- C₈H₂₈F₆N₂O₄V₂ [P-1, No. 2], under an applied pressure of 2 GPa: optB88-vdW (remark: doubtful: it relaxed to a cell whose proportions differ from the given one's by over 8%) maximum local spin moment 0.990 μ_B
- Ti2NbCu6Al3 [P4/mmm]: HSE06 hybrid DFT calculated bandgap energy 0.0 eV
- Cd₃MgZn₂Se₅Te [Cm, No. 8], +2.25% shear deformation between [100] and [010]: DFT (PBEsol) calculated bandgap energy 0.8 eV
- RbCrSe2 [R-3m], on the lattice of CsCrSe2: HSE06 hybrid DFT calculated bandgap energy 1.6 eV
- NaAl₂S₃I [Cm, No. 8], at the lattice parameters of AgAl₂S₃I: DFT (PBEsol) average electron effective mass 0.36 m_e
- intermetallic Co₃Cu₂Al [C2/m, No. 12]: SOGGA11 average DOS within approximately ±0.2 eV of the Fermi level 1.234 states/eV per atom, spin polarization near EF -52.33 %, maximum local spin moment 1.414 μ_B
- intermetallic Ta₄VWMn₂ [P4/mmm, No. 123], under biaxial strain of +1% in the (001) plane: r2SCAN meta-GGA average DOS within approximately ±0.2 eV of the Fermi level 0.667 states/eV per atom, strain energy Es 4.548 meV per atom, mean in-plane normal stress in the tension-positive convention 4.228 GPa
- Dy₂S₂Te [I4/mmm, No. 139], at the lattice parameters of Ce₂S₂Te: HSE06 hybrid DFT magnetization M 2.0 μ_B/atom
- Ca₂NbBiO₆ (calcium niobium bismuth oxide) [R3, No. 146]: r2SCAN meta-GGA enthalpy of formation -2.8 eV atom⁻¹
- Co₆Mg₃Al₂Si (cobalt magnesium aluminum silicide) [Immm, No. 71], under an applied pressure of 3 GPa: DFT-LDA calculated bandgap energy 0.0 eV
- intermetallic MnNi₅Cu₂ [I4/mmm, No. 139]: MACE-MPA-0 (machine-learned potential) incompressibility 166 GPa
- W₂ZnC (tungsten zinc carbide) [R-3m, No. 166]: SevenNet-0 (machine-learned potential) (remark: doubtful: it relaxed to a cell whose proportions differ from the given one's by over 8%) GH 63.53 GPa, Young's modulus (Voigt–Reuss–Hill average) 176.4 GPa, stiffness matrix element C11 394.5 GPa, stiffness matrix element C12 206.7 GPa, stiffness matrix element C13 209.5 GPa, stiffness matrix element C33 338.6 GPa